When NaIn2WF8 [C2/m, #12] is calculated with HSE06, the calculated least direct gap is 1.00 eV.
We ran r²SCAN+rVV10 on Ge8Te7Se [R3m, #160] and found that its hole mass (in the ab plane) is 0.17 m_e and its hole mass (along c) is 0.23 m_e.